Computed values

r2SCAN+rVV10 gives the reaction Si3H8(g) → SiH(SiH3)2* + H* (dissociative adsorption) at the two atoms of one dimer (bare Si and bare Si) on otherwise chlorine-terminated Si(001)-2×1 surface (2.36 nm² surface cell) a Si-Si distance at the transition state (a bond that the reaction forms) of 2.97 Å, a TS bond length of the new H-Si bond of 1.60 Å and a TS bond length of the scissile Si-H bond of 1.76 Å.